Simulation summary

[HSE06 (relaxed in HSE06)] one added water molecule (whole or as two hydroxyls) in amorphous In-Zn oxide (In:Zn = 2:1), at a site beside a void where it rests at charge 0 as two hydroxyls, with O bonded to Zn at 1.94 Å, In at 2.24 Å, and O bonded to Zn at 2.10 Å, In at 2.21 Å, In at 2.25 Å (remark: a learned potential made the glass; not checked against measurements, and a related check on crystals missed; one site in one model; includes a lasting rearrangement of the glass): reaction energy for dissociation of the molecule into two hydroxyls = -1.38 eV
[rev-vdW-DF2//r2SCAN+rVV10] (01-12) GaF3 at the fivefold site, reaction Ga* + 3 F* + 2 CH3OH(g) → Ga vacancy + GaF(OCH3)2(g) + 2 HF(g) at a top Ga atom (originally bonded to 5 F), 2.01 nm² cell (remark: r2SCAN+rVV10 missed its lab check on which materials etch): overall ΔE per removed atom = 4.15 eV
[PBEsol] antipolar orthorhombic (Pbca) HfO2 with Ce on 6.25% of the cation sites, clamped to the polar phase's (001) plane at -1% biaxial strain, in its own lowest orientation, one quasi-random Hf30Ce2O64 cell (remark: not checked against measurements): short lattice constant of the pseudocubic cell = 4.995 Å, length of the middle pseudocubic axis = 5.098 Å, largest of the three pseudocubic cell lengths = 5.195 Å
[rev-vdW-DF2] bond scission of adsorbed AlF3 that gives AlF2* and F* on molybdenum (111) (remark: this method missed its lab check): reaction barrier measured from the adsorbed reactant = 0.88 eV, saddle-point energy with respect to the gaseous reactant = -2.36 eV
[ωB97M-V/SMD//B3LYP-D4] reaction HF + SiCl(OSiH3)3 → SiFCl(OSiH3)2 + SiH3(OH) in aqueous solution, undissociated molecules at 1 mol/L in pure water, no explicit solvent (remark: checked against only a few measurements; the continuum hydrates HF too weakly): free-energy change ΔG from reactants to products at 25 °C = -19.7 kJ mol⁻¹, electronic reaction energy ΔE = -16.1 kJ mol⁻¹
[HSE06 on r2SCAN geometries] a-InGaZnO4, O atom (bonded to 1 In, 1 Ga and 1 Zn; 2.70 Å from the defect) at an O vacancy holding two H (charge 0; as two H on metals; the missing O was bonded to 3 In and 1 Zn; nearest metals In at 1.8 Å, Zn at 2.0 Å, In at 2.2 Å, In at 2.6 Å and Ga at 3.5 Å) (remark: such values missed their lab check; a learned potential made the glass; includes a lasting rearrangement of the glass): electric quadrupole coupling constant C_Q of the O-17 nucleus = 5.15 MHz
[HSE06-D3(BJ)//r2SCAN+rVV10] NiF2(110) facet, reaction Ni(hfac)* + F* → Ni vacancy + NiF(hfac)(g) at a top Ni atom (originally bonded to 5 F), 1.20 nm² cell (remark: not checked against measurements): etch product desorption energy = 4.96 eV
[binary-encounter-Bethe (BEB) theory on Hartree-Fock orbitals with an ωB97M-V threshold] gaseous dmae, name: 2-dimethylaminoethoxyl radical: maximum total EI cross section = 13.6 Å²
[scalar-relativistic r2SCAN] Be + Y system (two neutral atoms in free space), lowest electronic state found, positive if the Y end is positive: dipole moment μ at an interatomic distance of 0.8 Å = 3.68 D, dipole moment μ at an interatomic distance of 0.9 Å = 4.21 D, dipole moment μ at an interatomic distance of 1 Å = 4.60 D, dipole moment μ at an interatomic distance of 1.1 Å = 4.85 D, dipole moment μ at an interatomic distance of 1.2 Å = 4.95 D, dipole moment μ at an interatomic distance of 1.3 Å = 4.88 D
[transition-state theory on r2SCAN+rVV10] pristine TiN(100), reaction ZnEt2 → ZnEt* + Et* (ZnEt2 = diethylzinc), 1.16 nm² cell, gas at 10 Pa (remark: this method missed its lab check on sticking probabilities; the product can fall back, so it assumes a further step that takes 1 s; with estimated vibrations): log₁₀ of the net reaction rate per surface site (s⁻¹) at 150 °C, side reactions ignored = -7.9, log₁₀ of the net reaction rate per surface site (s⁻¹) at 250 °C, side reactions ignored = -8.0, log₁₀ of the net reaction rate per surface site (s⁻¹) at 350 °C, side reactions ignored = -8.8, log₁₀ of the net reaction rate per surface site (s⁻¹) at 450 °C, side reactions ignored = -9.4
[HSE06] w-InN, Cr-for-In substitution (CrIn) (remark: a further charge may be stable; this method missed its lab check): lowest thermodynamically stable charge state = 0.00 e
[HSE06] a regular Si-Si bond near the interface of nitrided SiO2 on Si(001), 1.2 Å into the Si from interface 1, total charge 0, reaction: Si-Si + HF → Si-F + H-Si (remark: one path at one site in one model; not checked against measurements): E_a (forward) = 1.68 eV, E_a,rev = 1.81 eV, ΔE_rxn = -0.12 eV